Calculated properties

According to DFT-HSE06, Bi substituting for As in Sc4AsSb3 [Cmmm] (1 in 4) has a density of states within about 0.4 eV of the Fermi level of 0.126 states/eV per atom.
At the DFT-r2SCAN level, a ruthenium substitutional on gallium (site 2 of 2) in CaGa₄O₇ [C2/c] (substituted fraction x = 1/16) shows a net spin moment of the cell of 1 μB.
According to DFT-PBEsol, RuNi₅Al₆ [Cmmm] has a volume of 12.0 Å³ per atom.
According to TASK, a hydrogen substitutional on oxygen in wurtzite BeO [P6₃mc] (substituted fraction x = 1/36) has a net spin moment of the cell of 0.997 μB and a largest spin moment on one atom of 0.137 μB.